Compound & Space group & lab value & Method & Result \\
\hline
NaLi5Zn6V5SbO24 & P1, no. 1 & - & PBEsol & density 3.56 g/cm³ \\
Ba7Ta6O21 & C2/m, no. 12 & - & r²SCAN & density 7.43 g/cm³; energy above competing phases 67 meV/atom; cohesive energy 6.79 eV/atom; states at Fermi level 0.13 per eV per atom \\
GdCu8Cd3AlSn3Se4S12 & Pm, no. 6 & - & r²SCAN & density 5.00 g/cm³; energy above competing phases 57 meV/atom; cohesive energy 3.69 eV/atom \\
Zn5OF4 & I4_1/amd, no. 141 & - & r²SCAN & density 3.69 g/cm³; energy above competing phases 249 meV/atom; cohesive energy 3.00 eV/atom \\
HfRh2Pt6 & P-31m, no. 162 & - & r²SCAN & density 18.64 g/cm³; energy above competing phases 99 meV/atom; cohesive energy 6.15 eV/atom; states at Fermi level 1.03 per eV per atom \\
InSn3 & I-42d, no. 122 & - & HSE06+D3 & density 7.59 g/cm³; energy above competing phases 6 meV/atom \\
Ag7V8O24 & P2, no. 3 & - & r²SCAN & density 4.52 g/cm³; energy above competing phases 21 meV/atom; cohesive energy 5.09 eV/atom; states at Fermi level 0.26 per eV per atom \\
AlTi3O8 & Pmmn & - & r2SCAN+U & density 3.71 g/cm³; energy above competing phases 105 meV/atom \\
MgTeO3 & Pnma & - & PBEsol & density 5.58 g/cm³; energy above competing phases 32 meV/atom \\
HfCu & Cmcm, no. 63 & - & r²SCAN & density 11.99 g/cm³; energy above competing phases 54 meV/atom; cohesive energy 5.29 eV/atom; states at Fermi level 0.88 per eV per atom \\
hexagonal niobium disilicide & - & density = 5.7 g/cm³ (hexagonal, 298 K) & r²SCAN & density 5.67 g/cm³; energy above competing phases -125 meV/atom; cohesive energy 5.78 eV/atom; states at Fermi level 0.34 per eV per atom \\
molybdenum diphosphide (MoP2) & Pnma, no. 62 & - & r²SCAN & density 5.18 g/cm³; energy above competing phases 171 meV/atom; cohesive energy 4.52 eV/atom; states at Fermi level 0.22 per eV per atom \\
ordered Sn0.0625Si0.9375 & F-43m, no. 216 & - & r²SCAN & density 2.67 g/cm³; cohesive energy 4.53 eV/atom \\
WPt3 & Cm, no. 8 & - & r²SCAN & density 20.98 g/cm³; energy above competing phases 18 meV/atom; states at Fermi level 0.54 per eV per atom \\
CuRuO2 & R-3m & - & LDA & density 7.86 g/cm³; energy above competing phases 209 meV/atom; states at Fermi level 0.53 per eV per atom \\
monoclinic lutetium nickelate & - & - & r2SCAN+U & density 9.10 g/cm³; energy above competing phases -5 meV/atom \\